Simulation summary

1. polar orthorhombic (Pca21) ZrO2 with Al on 6.25% of the cation sites and compensating vacancies on 1.56% of the O sites, (111) film at -1% biaxial strain, one quasi-random Zr30Al2O63 cell, single domain, axis 1 the long one and 3 along the polarization as counted from fluorite: PBEsol (remark: not checked against measurements) elastic tensor component C11 331 GPa, elastic tensor component C22 376 GPa, elastic tensor component C33 377 GPa, elastic tensor component C23 128 GPa, elastic tensor component C13 118 GPa, elastic tensor component C12 141 GPa
2. yttrium-doped wurtzite AlN (16.7% of cation sites), (0001) film at -1% biaxial strain, one quasi-random Al40Y8N48 cell, single domain: LDA (remark: not checked against measurements) elastic tensor component C11 321 GPa, elastic tensor component C12 153 GPa, elastic tensor component C13 128 GPa, elastic tensor component C33 297 GPa, elastic tensor component C44 86 GPa
3. ZrO2 (polar orthorhombic, No. 29) doped with Y and Nb on 12.5% and 12.5% of the cation sites respectively, stress-free, one quasi-random Zr24Y4Nb4O64 cell, single domain, axis 1 the long one and 3 along the polarization as counted from fluorite: r2SCAN (remark: not checked against measurements) elastic tensor component C11 277 GPa, elastic tensor component C22 353 GPa, elastic tensor component C33 349 GPa, elastic tensor component C23 111 GPa, elastic tensor component C13 74 GPa, elastic tensor component C12 99 GPa
4. lutetium-doped wurtzite GaN (8.33% of cation sites), (0001) film at -2% biaxial strain, one quasi-random Ga44Lu4N48 cell, single domain: r2SCAN+rVV10 (remark: not checked against measurements) elastic tensor component C11 358 GPa, elastic tensor component C12 162 GPa, elastic tensor component C13 119 GPa, elastic tensor component C33 385 GPa, elastic tensor component C44 82 GPa
5. polar orthorhombic HfO2 whose cation sites are 12.5% La and 6.25% Ge, with 3.12% of the O sites vacant to compensate, stress-free, one quasi-random Hf26La4Ge2O62 cell, single domain, axis 1 the long one and 3 along the polarization as counted from fluorite: PBEsol (remark: not checked against measurements; the polar phase is strongly distorted) elastic tensor component C11 238 GPa, elastic tensor component C22 345 GPa, elastic tensor component C33 323 GPa, elastic tensor component C23 135 GPa, elastic tensor component C13 80 GPa, elastic tensor component C12 118 GPa
6. wurtzite AlN with In on 4.17% of the cation sites and Lu on 4.17% of the cation sites, stress-free, one quasi-random Al44In2Lu2N48 cell, single domain: r2SCAN+rVV10 (remark: not checked against measurements) elastic tensor component C11 376 GPa, elastic tensor component C12 140 GPa, elastic tensor component C13 112 GPa, elastic tensor component C33 352 GPa, elastic tensor component C44 112 GPa
7. Hf0.5Zr0.5O2 (polar orthorhombic, No. 29) doped with Gd and Nb on 12.5% and 12.5% of the cation sites respectively, stress-free, one quasi-random Hf12Zr12Gd4Nb4O64 cell, single domain, axis 1 the long one and 3 along the polarization as counted from fluorite: HSE06 (remark: not checked against measurements) elastic tensor component C11 222 GPa, elastic tensor component C22 356 GPa, elastic tensor component C33 352 GPa, elastic tensor component C23 106 GPa, elastic tensor component C13 49 GPa, elastic tensor component C12 75 GPa
8. Hf0.5Zr0.5O2 (polar orthorhombic, No. 29) doped with Gd and Ta on 12.5% and 12.5% of the cation sites respectively, stress-free, one quasi-random Hf12Zr12Gd4Ta4O64 cell, single domain, axis 1 the long one and 3 along the polarization as counted from fluorite: LDA (remark: not checked against measurements) elastic tensor component C11 381 GPa, elastic tensor component C22 387 GPa, elastic tensor component C33 355 GPa, elastic tensor component C23 132 GPa, elastic tensor component C13 123 GPa, elastic tensor component C12 160 GPa
9. In-doped polar orthorhombic ZrO2 (Pca2₁) with In on 6.25% of cation sites and charge-compensating vacancies on 1.56% of O sites, stress-free, one quasi-random Zr30In2O63 cell, single domain, axis 1 the long one and 3 along the polarization as counted from fluorite: PBEsol (remark: not checked against measurements) elastic tensor component C11 348 GPa, elastic tensor component C22 365 GPa, elastic tensor component C33 365 GPa, elastic tensor component C23 127 GPa, elastic tensor component C13 113 GPa, elastic tensor component C12 143 GPa
10. wurtzite-type AlN containing O at 6.25% of anion sites and charge-balancing cation vacancies at 2.08% of cation sites, (0001) film at 0% biaxial strain, Al47N45O3 cell, single domain: LDA (remark: not checked against measurements) elastic tensor component C11 378 GPa, elastic tensor component C12 138 GPa, elastic tensor component C13 110 GPa, elastic tensor component C33 351 GPa, elastic tensor component C44 111 GPa
11. polar orthorhombic (Pca21) HfO2, (111) film at +1% biaxial strain, single domain, axis 1 the long one and 3 along the polarization as counted from fluorite: r2SCAN+rVV10 (remark: not checked against measurements) elastic tensor component C11 379 GPa, elastic tensor component C22 411 GPa, elastic tensor component C33 403 GPa, elastic tensor component C23 128 GPa, elastic tensor component C13 105 GPa, elastic tensor component C12 141 GPa
12. polar orthorhombic (Pca21) ZrO2 with Ce on 6.25% of the cation sites, (001) film at -1% biaxial strain, one quasi-random Zr30Ce2O64 cell, single domain, axis 1 the long one and 3 along the polarization as counted from fluorite: LDA (remark: not checked against measurements) elastic tensor component C11 418 GPa, elastic tensor component C22 394 GPa, elastic tensor component C33 389 GPa, elastic tensor component C23 145 GPa, elastic tensor component C13 144 GPa, elastic tensor component C12 188 GPa
13. polar orthorhombic (Pca21) HfO2 with Cd on 6.25% of the cation sites and compensating vacancies on 3.12% of the O sites, stress-free, one quasi-random Hf30Cd2O62 cell, single domain, axis 1 the long one and 3 along the polarization as counted from fluorite: r2SCAN+rVV10 (remark: not checked against measurements) elastic tensor component C11 377 GPa, elastic tensor component C22 375 GPa, elastic tensor component C33 382 GPa, elastic tensor component C23 130 GPa, elastic tensor component C13 122 GPa, elastic tensor component C12 149 GPa
14. Be-doped polar orthorhombic Hf0.5Zr0.5O2 (Pca2₁) with Be on 6.25% of cation sites and charge-compensating vacancies on 3.12% of O sites, stress-free, one quasi-random Hf15Zr15Be2O62 cell, single domain, axis 1 the long one and 3 along the polarization as counted from fluorite: HSE06 (remark: not checked against measurements) elastic tensor component C11 314 GPa, elastic tensor component C22 383 GPa, elastic tensor component C33 397 GPa, elastic tensor component C23 129 GPa, elastic tensor component C13 101 GPa, elastic tensor component C12 122 GPa
15. scandium-doped wurtzite GaN (33.3% of cation sites), (0001) film at 0% biaxial strain, one quasi-random Ga32Sc16N48 cell, single domain: PBEsol (remark: not checked against measurements) elastic tensor component C11 273 GPa, elastic tensor component C12 137 GPa, elastic tensor component C13 120 GPa, elastic tensor component C33 222 GPa, elastic tensor component C44 73 GPa
16. oxygen-deficient, yttrium-doped HfO2 in the polar Pca21 structure (compensating vacancies on 3.12% of O sites, dopants on 12.5% of cation sites and filling adjacent cation layers one by one along the c axis), stress-free, Hf28Y4O62 cell, single domain, axis 1 the long one and 3 along the polarization as counted from fluorite: LDA (remark: not checked against measurements; a more distorted form of the stress-free polar phase is lower) elastic tensor component C11 391 GPa, elastic tensor component C22 396 GPa, elastic tensor component C33 389 GPa, elastic tensor component C23 140 GPa, elastic tensor component C13 129 GPa, elastic tensor component C12 163 GPa